Simulation summary

Task: estimate the DFT (PBEsol) result for neutral In_Bi (site 1 of 2) in hexagonal Ni2InBi in P-6m2 (36-atom cell).
Answer: density of states N(E) averaged over approximately E_F ± 0.4 eV 0.644 states/eV per atom

Task: estimate the BLYP result for tetragonal Ti2Si in I4/mcm.
Answer: density of states N(E) averaged over approximately E_F ± 0.4 eV 0.675 states/eV per atom

Q: What does r2SCAN+SOC give for monoclinic Y3Zn9Al2 in C2/m?
A: The density of states N(E) averaged over approximately E_F ± 0.4 eV is 0.419 states/eV per atom.

Task: estimate the OFR2 result for triclinic TiSn3S5Se3 in P1.
Answer: density of states N(E) averaged over approximately E_F ± 0.4 eV 0.261 states/eV per atom

Q: What does optB88-vdW give for orthorhombic Y2SbO2 in Fmmm?
A: The density of states N(E) averaged over approximately E_F ± 0.4 eV is 0.155 states/eV per atom.

Task: estimate the HSE06 hybrid DFT result for orthorhombic Y2Pt in Pnma.
Answer: density of states N(E) averaged over approximately E_F ± 0.4 eV 0.758 states/eV per atom

Q: What does DFT-LDA give for tetragonal YAu2Si2 in I4/mmm?
A: The density of states N(E) averaged over approximately E_F ± 0.4 eV is 0.255 states/eV per atom.

Task: estimate the DFT (PBEsol) result for neutral V_In (12-fold site) in tetragonal CaPt2In7 in I4/mmm (30-atom cell).
Answer: density of states N(E) averaged over approximately E_F ± 0.4 eV 0.426 states/eV per atom

Q: What does r2SCAN meta-GGA give for monoclinic La4AlSbS2 in P2/m?
A: The density of states N(E) averaged over approximately E_F ± 0.4 eV is 0.524 states/eV per atom.

Task: estimate the r2SCAN meta-GGA result for neutral Ag_Sc in cubic Sc2AgGa in Fm-3m (32-atom cell).
Answer: density of states N(E) averaged over approximately E_F ± 0.4 eV 0.663 states/eV per atom

Q: What does r2SCAN+SOC give for Ca_Ba in rhombohedral BaPdNiZn in R3m (1 in 8)?
A: The density of states N(E) averaged over approximately E_F ± 0.4 eV is 0.528 states/eV per atom.

Task: estimate the DFT (PBEsol) result for N_C (next to 6 Ti) in trigonal ZrTi3C2 in P-3m1 (1 in 12).
Answer: density of states N(E) averaged over approximately E_F ± 0.4 eV 0.853 states/eV per atom

Task: estimate the rev-vdW-DF2 result for Ge_Sn in cubic Ba3SnN in Pm-3m (1 in 8).
Answer: density of states N(E) averaged over approximately E_F ± 0.4 eV 1.152 states/eV per atom

Q: What does r2SCAN meta-GGA give for tetragonal BaIrRhSi2 in I-4m2?
A: The density of states N(E) averaged over approximately E_F ± 0.4 eV is 0.270 states/eV per atom.

Q: What does r2SCAN+D3(BJ) give for Ti_V in a sheet of VSe5 (1 in 6) (remark: doubtful)?
A: The density of states N(E) averaged over approximately E_F ± 0.4 eV is 0.200 states/eV per atom.

Task: estimate the DFT (PBEsol) result for a neutral Mg interstitial in Ca5Mg in P-62m (36-atom cell).
Answer: density of states N(E) averaged over approximately E_F ± 0.4 eV 1.178 states/eV per atom